formula, space group, case, theory, remark, net moment [μB/atom], experimental value
ZnMn₃C, Pm-3m, -, LDA (VWN), -, 1.4, saturation moment per atom = 0.6 μB (perovskite)
Co₃Al₃Ta₂, C222, -, LAK, doubtful, 0.5, -
Fe3NiB2, Fmm2, -, LDA, -, 0.9, -
MnTe, P4₂/mnm, -, HSE03, not the ground state, 2.5, -
Mn2FeCoAs8, C2/m, -, r2SCAN, doubtful: it relaxed to a cell whose proportions differ from the given one's by over 8%, 0.5, -
Sr2Fe2OS2Cl2, I4/mmm, -, optB86b-vdW, -, 0.9, -
CoFBr, P21/m, on the lattice of CoFCl, r2SCAN, -, 1.0, -
MnSr₂O₂Cl₂, I4/mmm, "uniaxially strained by +1.6% along [001], zero transverse strain", r2SCAN, -, 0.7, -
Co2PdNi2, C2/m, -, optB88-vdW, -, 1.0, -
2H-VSe2, P63/mmc, -, SCAN, -, 0.3, -
CuC₄N₂H₄Cl₂, C2/m, -, rVV10, -, 0.1, -
Zr2FeHg, P4/mmm, -, LDA, -, 0.1, -
Ni₂Co, I4/mmm, +0.5% (001) biaxial strain, LDA, -, 1.0, -
ZrCoPtZn, F-43m, -, rSCAN, -, 0.3, -
HgTi, Pmma, -, PBEsol, -, 0.5, -
InMnAgS₃, P1, -, PBEsol, -, 0.0, -
AgEuSF, P4/nmm, -, PBEsol+SOC, -, 1.7, -
NiSiO₃, R-3, "uniaxially strained by -2.25% along [0001], zero transverse strain", r2SCAN, -, 0.4, -
Mo₃Co, Immm, -0.5% [001] uniaxial strain, HSE06, -, 0.6, -
L10 MnIr, -, -, r2SCAN, -, 0.0, -
MnCs₂F₅, P4/mmm, -, PBEsol, -, 0.0, -
ReTiSSe₃, P3m1, -, BEEF-vdW, -, 0.1, -
Co₄Fe₃Ge, P4/mmm, 4 GPa, r²SCAN+rVV10, -, 2.0, -
AlCoMn₂, P4mm, -, PBEsol+SOC, -, 1.7, "AlCoMn2 (inverse Heusler, F-43m): saturation moment per atom = 0.487 μB (arc-melted)"
Ba2Co3S5, Cmmm, -, r2SCAN, not the ground state; doubtful, 0.6, -
HgMn₅S₂Te₄, P3m1, -, r2SCAN, not the ground state, 2.1, -
TaHfVO₆, P4₂nm, -, PBEsol, -, 0.2, -
SnIrBaO₆, P312, -, PBEsol+SOC, not the ground state, 0.2, -
GaCuNi₂, P4/mmm, in the unit cell of Pt₂CuGa, r²SCAN+rVV10, -, 0.0, -
B2 HfCo, Pm-3m, in the unit cell of CoIn, WC, -, 0.2, -
FeSc₅Se₆, P-31m, in the unit cell of Sc₅FeTe₆, PBEsol, -, 0.2, -
Y6Co4NiPd, I4/mmm, +1.2% uniaxial strain along [100], HSE06, -, 0.2, -